Computed values

| Crystal | Symmetry | Case | Theory | Remark | Result |
|---|---|---|---|---|---|
| orthorhombic ZrNiAu | Pnma | (001) surface, ISPIN = 1 | r2SCAN meta-GGA | - | vacuum work function 4.66 eV |
| orthorhombic ScMoSi | Pnma | (210) surface | r2SCAN meta-GGA | - | vacuum work function 4.30 eV |
| Sr9In3O2 | P-3m1 | - | r2SCAN meta-GGA | - | maximum local magnetic moment 0.18 μB; saturation magnetization 0.00 T; spin polarization ratio at the Fermi energy (absolute value) 0.00 %; energy of the lowest non-ferromagnetic order relative to the ferromagnetic state -7 meV per magnetic atom |
| tetragonal Cs₂K₂Au | P4/mmm | - | r2SCAN+rVV10 | the magnetic order is undecided | total magnetic moment per atom 0.05 Bohr magnetons per atom |
| orthorhombic FeNiCuGe₂ | Pmma | (011) surface | r2SCAN meta-GGA | - | surface energy 1.48 J m-2 |
| triclinic ordered Ge₀.₁₈₇₅Si₀.₈₁₂₅ | P1 | interstitial Na atom | r2SCAN meta-GGA | - | partial atomic volume of a single added Na atom 12.3 Å³; change in the cell's net magnetic moment due to a single sodium interstitial 0.00 μB |
| Cs2Bi2O5 | P1 | - | r2SCAN meta-GGA | - | mean atomic volume 22.8 A^3/atom |
| hexagonal Zr₃₆InGe₁₇N₁₈ | P6̄m2 | - | r2SCAN meta-GGA | - | ρ_calc 7.07 g/cm3; formation energy ΔEcp relative to the most competing phases 141 meV atom⁻¹; energy of cohesion 6.26 eV per atom; total density of states (TDOS) at EF 0.37 per eV per atom |